crystal & space group & system & theory & result \\
\hline
Fe$_{7}$InN$_{2}$ & Fm-3m & - & HISS & theoretical VBM–CBM gap 0.00 eV \\
CuHg2AlSe4 & Cm & +2% uniaxial strain along [001] & WC & mean atomic volume 24.5 Å^3/atom \\